Calculated properties

When wurtzite ZnO with Co on 16.7% of the cation sites (stress-free, one quasi-random Zn40Co8O48 cell, uniform polarization reversal through the layered hexagonal structure) is calculated with r2SCAN+rVV10 (remark: not checked against measurements; a structure has almost no gap, so the k-mesh may be too coarse; an electronic state is unsure), the ΔEsw (switching barrier) is 110.8 meV per formula unit and the reaction energy of polarization switching, E_final − E_initial, without dopant rearrangement is -0.2 meV per formula unit.

We ran optB86b-vdW on r2SCAN geometries on vacancy-assisted Ta migration in niobium(IV) carbide (Fm-3m) (substituting for Nb, as a complex with a vacant Nb site) (remark: the same calculation in r2SCAN missed its lab check) and found that its activation energy for diffusion with a frozen-in vacancy concentration is 5.30 eV.

We ran harmonic transition-state theory on rev-vdW-DF2 on Mo(NH₃)Cl₃* → Mo(HCl)(NH₂)Cl₂* on the Mo/N-terminated β-Mo₂N(001) surface (remark: this method missed its lab check on barriers; the barrier may be far too high, as the path may not begin at the reactant's lowest pose; only an estimate, as no saddle converged) and found that its log₁₀ of the forward rate constant kf (s⁻¹) at 300 °C is 0.0.

We ran harmonic transition-state theory on RPBE//rev-vdW-DF2 on *C₂H₆ → *C₂H₅ + *H on the Al/Ru-terminated RuAl(110) facet (remark: the reactant is unbound in this method, so this means little) and found that its log₁₀ of the forward rate constant kf (s⁻¹) at 200 °C is 6.2, its log₁₀ of the forward rate constant kf (s⁻¹) at 300 °C is 7.3 and its log₁₀ of the forward rate constant kf (s⁻¹) at 400 °C is 8.2.

When interstitial S diffusion in bromellite (beryllia) (path: the lowest for long-range travel, charge -2) is calculated with HSE06 (remark: not checked against measurements), the migration energy ΔEm is 3.59 eV, the migration volume (positive if pressure raises the barrier) is 2.7 Å³, the strain derivative of the migration barrier for biaxial strain in the (001) plane (tensile positive) is -250 meV/%, the smallest signed change in migration barrier per unit tensile strain over all orientations, uniaxial stress along [100] is -238 meV/% and the upper limit over orientations of the slope of hopping barrier versus tensile strain, uniaxial loading along [100] is 77 meV/%.

We ran DD-PBE0 on HSE06 geometries on Bi on Ge's site next to P on Ge's site in diamond-cubic Ge (Fd-3m) (at the measured lattice, charge +1, spin 1/2, about Cs symmetry, nucleus: P with 3 Ge at 2.37 to 2.38 Å and 1 Bi at 2.76 Å, part of the defect and with the most spin) (remark: this charge is never the stable one) and found that its spin-up minus spin-down electron count in the atom's Voronoi cell is 0.188 electrons.

When vanadium (V, which isn't a vacancy) on Si's site in β-Si3N4 (P63/m) (charge 0, spin 1/2, about Cs symmetry, nucleus: Si with 4 N at 1.72 to 1.74 Å, 3.05 Å from the atom with the most spin, mean of 2 alike) is calculated with PBEsol on HSE06 geometries, the spin-up minus spin-down electron count in the atom's Voronoi cell is 0.008 electrons.

We ran r2SCAN on a Zn atom (with a share of the trapped electrons; neighbours O at 1.94, 2.08 and 2.15 Å; nearest metal Zn at 2.46 Å; 4.96 Å from the defect) at interstitial H (charge -1; as a hydroxyl; nearest metals Zn at 2.4 Å, Zn at 2.4 Å, Zn at 2.7 Å, Zn at 2.9 Å and Ga at 3.3 Å) in a-GaZnO (Ga:Zn = 1:2) (remark: not checked against measurements; a learned potential made the glass; metals trap two of the electrons, and in HSE06 such forms are almost never as stable as charge +1; includes a lasting rearrangement of the glass; without the cell's charged background, about 0.2 eV higher per unit of positive charge; with the core hole its sign may differ) and found that its initial-state ΔBE(Zn 1s) vs. the Zn mean in the defect-free film is 0.70 eV and its Zn 1s binding energy shift in the initial-state approximation, relative to the same atom without the defect is 0.67 eV.